Calculated properties

Within DFT (PBEsol), Zr2SiSb3 [P-4m2] is found to have a resistivity at 300 K of a square wire 8 nm wide of 44.2 μΩ cm. CsIr2P2 [I4/mmm] was studied in DFT (PBEsol), where its resistivity at 300 K of a square wire 8 nm wide equals 36.4 μΩ cm. Within DFT (PBEsol), CaNi<sub>2</sub>As<sub>2</sub> [I4/mmm, #139] is found to have a resistivity at 300 K of a square wire 8 nm wide of 24.0 μΩ cm. MgOsSi [P4/nmm, #129] was studied in DFT (PBEsol), where its resistivity at 300 K of a square wire 8 nm wide equals 28.4 μΩ cm. Within DFT (PBEsol), CaNi2Ge2 [I4/mmm] is found to have a resistivity at 300 K of a square wire 8 nm wide of 25.4 μΩ cm. Within DFT (PBEsol), LuCd2 [P6/mmm] is found to have a resistivity at 300 K of a square wire 8 nm wide of 18.1 μΩ cm. Within DFT (PBEsol), MAX-phase Ti<sub>2</sub>AlN is found to have a resistivity at 300 K of a square wire 8 nm wide of 30.4 μΩ cm. Sc2H3 [P-4m2] was studied in DFT (PBEsol), where its resistivity at 300 K of a square wire 8 nm wide equals 43.7 μΩ cm and its product of density and phonon-limited resistivity at 300 K equals 76.6 μΩ cm g/cm³. Within DFT (PBEsol), TiTaB<sub>4</sub> [P6/mmm, #191] is found to have a resistivity at 300 K of a square wire 8 nm wide of 15.3 μΩ cm. Within DFT (PBEsol), SrRu<sub>2</sub>Ge<sub>2</sub> [I4/mmm, #139] is found to have a resistivity at 300 K of a square wire 8 nm wide of 48.5 μΩ cm. Li<sub>2</sub>CuSi<sub>2</sub> [I4<sub>1</sub>/amd, #141] was studied in DFT (PBEsol), where its resistivity at 300 K of a square wire 8 nm wide equals 25.6 μΩ cm. Within DFT (PBEsol), LaCuAl<sub>4</sub>Ge<sub>2</sub> [R-3m, #166] is found to have a resistivity at 300 K of a square wire 8 nm wide of 35.3 μΩ cm. VGa<sub>3</sub> [I4/mmm, #139] was studied in DFT (PBEsol), where its resistivity at 300 K of a square wire 8 nm wide equals 56.8 μΩ cm. MgIr<sub>2</sub>Al [Fm-3m, #225] was studied in DFT (PBEsol), where its resistivity at 300 K of a square wire 8 nm wide equals 10.4 μΩ cm. Within DFT (PBEsol), CrB-type niobium monoboride [Cmcm, #63] is found to have a resistivity at 300 K of a square wire 8 nm wide of 23.0 μΩ cm. KRh<sub>2</sub>As<sub>2</sub> [I4/mmm, #139] was studied in DFT (PBEsol), where its resistivity at 300 K of a square wire 8 nm wide equals 35.3 μΩ cm.